First-principles data

According to HSE06, Ga₂Si₂O₇ in #12 has a calculated direct gap E_g^dir of 5.74 eV and a calculated band gap with SOC of 5.74 eV.